{"formula": "rhombohedral yttrium manganese silicide YMn2Si", "sg": "#160", "xc": "GGA-PBEsol", "average DOS within approximately ±0.2 eV of the Fermi level [states/eV per atom]": 0.831, "Fermi-surface average of vF [10⁵ m/s]": 2.397, "G_Hill [GPa]": 67.00, "VRH Young's modulus [GPa]": 172.0, "elastic stiffness c11 [GPa]": 255.4, "elastic stiffness c12 [GPa]": 94.77}
{"formula": "La-Ru-Zn compound LaRuZn", "case": "(10-10) film, ~12 Å thick, indexed on the ordered crystal's axes, outermost La replaced by Nd", "xc": "GGA-PBEsol", "average DOS within approximately ±0.2 eV of the Fermi level [states/eV per atom]": 0.981, "spin polarization P close to the Fermi level [%]": 44.38, "largest atomic spin magnetic moment [μB]": 2.993}
{"formula": "(100) tetragonal LaPdGe2Si surface", "sg": "#107", "case": "6.7 Å thin film", "xc": "GGA-PBEsol", "average DOS within approximately ±0.2 eV of the Fermi level [states/eV per atom]": 0.588}
{"formula": "(100) tetragonal Ce-Pd-Pb compound Ce2Pd2Pb surface", "sg": "#127", "case": "7.8 Å thin film", "xc": "r2SCAN+SOC", "average DOS within approximately ±0.2 eV of the Fermi level [states/eV per atom]": 3.589}